First-principles data

| crystal | space group | system | functional | remark | result |
|---|---|---|---|---|---|
| Ni5Pt4 | I4/mmm | (100) facet, 11.7 Å thick film | SevenNet-0 (machine-learned potential) | - | γ_surf 1.99 J m⁻² |
| Fr2WF6 | Fm-3m | neutral Fr vacancy, 36-atom cell, from the pure elements | PET-MAD-S 1.6 (machine-learned potential) | - | formation enthalpy 1.94 eV |
| Ga2WNb5 | P-4m2 | - | SevenNet-l3i5 (machine-learned potential) | - | bulk modulus B_0 186 GPa |
| Y4RuCu3 | P4/mmm | (110) surface, 4.8 Å film | r²SCAN | - | workfunction 3.19 eV |
| Co2CuAl2 | I4/mmm | (110) surface, 4.0 Å film | GGA-PBEsol | - | spin polarization near E_F -44.46 %; max. atomic spin moment m_s 1.160 μ_B |
| Cd5Se3Te2 | Imm2 | - | LMBJ | - | hole effective mass (harmonic mean over directions) 0.408 m_0 |
| SnGe2Si7 | P1 | point defect v(Ge)^0 (site 2 of 2), simulation box of 30 atoms | r²SCAN | - | average outward breathing displacement of the defect's nearest neighbours -0.344 Å; maximum atomic displacement in the host lattice 0.551 Å |
| Ni4Co | I4/m | (101) facet, 8.8 Å thick film | EAM (force field) | - | γ_surf 2.73 J m⁻² |
| VNbCaO6 | Cm | - | HSE | doubtful: the cells may differ in a second way, such as a distortion that only some of them made, so their differences needn't come from the stated change | volume 13.0 Å³ per atom |
| TlPbRbBr6 | P312 | (11-20) facet, 3.8 Å thick film | PBEsol+D3(BJ) | - | ionisation energy 6.47 eV |
| PdGeBi | C2/m | - | GGA-PBEsol | - | E_form -0.24 eV per atom |
| ScNaAs2O7 | C2 | point defect v(O)^0 (site 1 of 4), 33-atom supercell, referenced to the pure elements | rMS-RPBEl | doubtful: it includes the strain energy of another functional's geometry | formation enthalpy 2.23 eV |
| PdAu4Ag4 | I4/mmm | Pt substituting for Ag, 1 in 12 | r²SCAN | - | substitution energy E_sub 0.22 eV |
| ErKTe2 | R-3m | (11-20) facet, 4.4 Å thick film | GGA-PBEsol | - | γ_surf 0.35 J m⁻² |
| Sc6SiSe3S2 | C2/m | (010) surface, 16.8 Å film | r2SCAN+SOC | - | workfunction 2.83 eV |
| Al | Immm | - | MGGAC | - | electronic DOS in a window of about ±0.4 eV centered on the Fermi energy 0.366 states/eV per atom |